Calculations on gaseous HfCl(OH)3 (name: chlorotrihydroxohafnium) with ωB97X-D3(BJ) yield a net Hirshfeld charge on the Hf atom of 0.83 e, a net Hirshfeld charge on the Cl atom of -0.25 e and a charge on each hydroxyl ligand (Hirshfeld) of -0.20 e.
With ωB97X-D3(BJ), we obtain for gaseous HfF4(OH2)⁻ (doublet, in loosely held pieces, anion of: aquatetrafluorohafnium) a net Hirshfeld charge on the Hf atom of 0.50 e, a Hirshfeld q<sub>min</sub>(F) of -0.35 e, a maximum F partial atomic charge (Hirshfeld) of -0.33 e, a Hf Hirshfeld spin population of 0.92 and a Hirshfeld atomic spin population of each F of 0.02.
Calculations on gaseous HfO⁻ (doublet, anion of: hafnium monoxide) with ωB97X-D3(BJ) yield a net Hirshfeld charge on the Hf atom of -0.38 e, a net Hirshfeld charge on the O atom of -0.62 e, a Hf Hirshfeld spin population of 1.01 and an O Hirshfeld spin population of -0.01.
Calculations on gaseous Hf(NH2)3⁺ (singlet, cation of: triamidohafnium) with ωB97X-D3(BJ) yield a net Hirshfeld charge on the Hf atom of 1.15 e and a stockholder (Hirshfeld) charge on each amido group of -0.05 e.
Calculations on gaseous HfCl2(NH2)2⁺ (doublet, cation of: diamidodichlorohafnium) with ωB97X-D3(BJ) yield a net Hirshfeld charge on the Hf atom of 0.87 e, a partial charge per Cl atom (Hirshfeld) of -0.10 e, a stockholder (Hirshfeld) charge on each amido group of 0.17 e, a Hf Hirshfeld spin population of -0.05, a Hirshfeld atomic spin population of each Cl of 0.00 and a Hirshfeld spin population per amido ligand of 0.53.
Calculations on gaseous Hf(NCO)4⁻ (doublet, anion of: tetrakis(isocyanato)hafnium) with ωB97X-D3(BJ) yield a net Hirshfeld charge on the Hf atom of 0.72 e, a Hirshfeld charge on each isocyanato ligand of -0.43 e, a Hf Hirshfeld spin population of 0.81 and a Hirshfeld spin population on each isocyanato ligand of 0.05.
With ωB97X-D3(BJ), we obtain for gaseous HfF4(SMe2)⁺ (doublet, in loosely held pieces, cation of: (dimethyl sulfide)tetrafluorohafnium) a net Hirshfeld charge on the Hf atom of 1.09 e, a Hirshfeld q<sub>min</sub>(F) of -0.27 e, a maximum F partial atomic charge (Hirshfeld) of -0.25 e, a Hf Hirshfeld spin population of 0.00, a lowest spin population on an individual fluorine atom from Hirshfeld analysis of 0.00 and a highest F Hirshfeld spin population of 0.03.
Calculations on gaseous Hf(OtBu)3⁻ (singlet, anion of: tris(tert-butoxo)hafnium) with ωB97X-D3(BJ) yield a net Hirshfeld charge on the Hf atom of 0.20 e and a Hirshfeld charge on each tert-butoxo ligand of -0.40 e.
With ωB97X-D3(BJ), we obtain for gaseous HfCp2(OH) (name: bis(cyclopentadienyl)(hydroxo)hafnium) a net Hirshfeld charge on the Hf atom of 0.43 e, a least positive Hirshfeld charge on one cyclopentadienyl ligand of -0.09 e, a most positive Hirshfeld charge on one cyclopentadienyl ligand of -0.08 e, a hydroxo ligand Hirshfeld charge q(OH) of -0.26 e, a Hf Hirshfeld spin population of 0.73 and a lowest Hirshfeld spin population on one cyclopentadienyl ligand of 0.12.
With ωB97X-D3(BJ), we obtain for gaseous Hf(NH2)3⁻ (singlet, anion of: triamidohafnium) a net Hirshfeld charge on the Hf atom of 0.01 e, a Hirshfeld charge of the most electron-rich amido ligand of -0.35 e and a highest Hirshfeld charge on an NH2 ligand of -0.31 e.
Calculations on gaseous HfCl3(NMe2) (name: trichloro(dimethylamido)hafnium) with ωB97X-D3(BJ) yield a net Hirshfeld charge on the Hf atom of 0.66 e, a Hirshfeld q<sub>min</sub>(Cl) of -0.21 e, a maximum Cl partial atomic charge (Hirshfeld) of -0.19 e and a Hirshfeld charge of the dimethylamido group of -0.04 e.
Calculations on gaseous HfCl3(OCH2CF3) (name: trichloro(2,2,2-trifluoroethoxo)hafnium) with ωB97X-D3(BJ) yield a net Hirshfeld charge on the Hf atom of 0.72 e, a partial charge per Cl atom (Hirshfeld) of -0.19 e and a Hirshfeld charge on the 2,2,2-trifluoroethoxo ligand of -0.16 e.
With ωB97X-D3(BJ), we obtain for gaseous Hf(NMe2)(OH)⁻ (doublet, anion of: (dimethylamido)(hydroxo)hafnium) a net Hirshfeld charge on the Hf atom of -0.25 e, a Hirshfeld charge of the dimethylamido group of -0.41 e, a hydroxo ligand Hirshfeld charge q(OH) of -0.35 e, a Hf Hirshfeld spin population of 0.97, a sum of Hirshfeld atomic spin populations over the dimethylamido ligand of 0.03 and a spin population (Hirshfeld) of the hydroxido ligand of 0.01.
Calculations on gaseous HfF (name: hafnium monofluoride) with ωB97X-D3(BJ) yield a net Hirshfeld charge on the Hf atom of 0.26 e, a net Hirshfeld charge on the F atom of -0.26 e, a Hf Hirshfeld spin population of 1.00 and a F Hirshfeld spin population of 0.00.
Calculations on gaseous HfCl3(NHMe) (name: trichloro(methylamido)hafnium) with ωB97X-D3(BJ) yield a net Hirshfeld charge on the Hf atom of 0.68 e, a partial charge per Cl atom (Hirshfeld) of -0.19 e and a Hirshfeld charge on the methylamido ligand of -0.08 e.
With ωB97X-D3(BJ), we obtain for gaseous HfH2Cl⁻ (singlet, anion of: chlorodihydridohafnium) a net Hirshfeld charge on the Hf atom of -0.09 e, a partial charge per H atom (Hirshfeld) of -0.26 e and a net Hirshfeld charge on the Cl atom of -0.38 e.
With ωB97X-D3(BJ), we obtain for gaseous Hf(NH2)4 (name: tetraamidohafnium) a net Hirshfeld charge on the Hf atom of 0.78 e and a stockholder (Hirshfeld) charge on each amido group of -0.19 e.
Calculations on gaseous HfH4⁺ (doublet, rearranged, cation of: hafnium tetrahydride) with ωB97X-D3(BJ) yield a net Hirshfeld charge on the Hf atom of 1.04 e, a Hirshfeld q<sub>min</sub>(H) of -0.12 e, a maximum H partial atomic charge (Hirshfeld) of 0.10 e, a Hf Hirshfeld spin population of 0.94, a lowest spin population on an individual hydrogen atom from Hirshfeld analysis of 0.01 and a highest H Hirshfeld spin population of 0.03.
With ωB97X-D3(BJ), we obtain for gaseous HfCpH2⁻ (singlet, anion of: (cyclopentadienyl)dihydridohafnium) (remark: a ground state's spin is unsure) a net Hirshfeld charge on the Hf atom of 0.08 e, a Hirshfeld charge of the cyclopentadienyl ligand of -0.57 e and a Hirshfeld net atomic charge of each hydrogen atom bonded only to the central hafnium atom of -0.26 e.
With ωB97X-D3(BJ), we obtain for gaseous HfClBr (name: bromochlorohafnium) a net Hirshfeld charge on the Hf atom of 0.42 e, a net Hirshfeld charge on the Cl atom of -0.22 e and a net Hirshfeld charge on the Br atom of -0.20 e.
Calculations on gaseous HfCl3(dmp) (name: trichloro(3-dimethylaminopropyl)hafnium) with ωB97X-D3(BJ) yield a net Hirshfeld charge on the Hf atom of 0.59 e, a partial charge per Cl atom (Hirshfeld) of -0.23 e and a Hirshfeld charge on the 3-dimethylaminopropyl ligand of 0.07 e.
With ωB97X-D3(BJ), we obtain for gaseous HfCp2(OMe)2 (name: bis(cyclopentadienyl)dimethoxohafnium) a net Hirshfeld charge on the Hf atom of 0.62 e, a net Hirshfeld charge per cyclopentadienyl (Cp) ligand of -0.06 e and a Hirshfeld fragment charge of each methoxido ligand of -0.25 e.
Calculations on gaseous HfOCl2 (name: dichlorooxohafnium) with ωB97X-D3(BJ) yield a net Hirshfeld charge on the Hf atom of 0.93 e, a net Hirshfeld charge on the O atom of -0.48 e and a partial charge per Cl atom (Hirshfeld) of -0.23 e.
Calculations on gaseous Hf(MeCp)⁺ (singlet, cation of: (methylcyclopentadienyl)hafnium) with ωB97X-D3(BJ) (remark: a ground state's spin is unsure) yield a net Hirshfeld charge on the Hf atom of 0.74 e and a sum of Hirshfeld atomic charges over the MeCp ligand of 0.26 e.